crystal; space group; system; functional; remark; static dielectric constant ε0
CuBC4N4; P-43m; -2.4% biaxial strain in the (111) plane; DFT-r2SCAN; -; 3
Al₂AsSb; R3m, rhombohedral; -; DFT-PBEsol; doubtful; 13